Calculated properties

N_O–Si_In in cubic indium oxide (defect charge +1, S = 1/2, In position (6 × O, d_avg = 2.19 Å), ~C1 point symmetry) was studied in r²SCAN on HSE06 geometries (remark: this charge is never the stable one), where its summed spin population Σρ(In) equals -0.02 electrons, its summed spin population Σρ(N) equals 0.90 electrons, its summed spin population Σρ(O) equals 0.13 electrons and its summed spin population Σρ(Si) equals 0.00 electrons.